Calculated properties

monoclinic tin mercury beryllium selenide SnHg2Be3Se6 [C2]
functional: r2SCAN
mean Be-site bond distance (CN = 6): 2.678 angstrom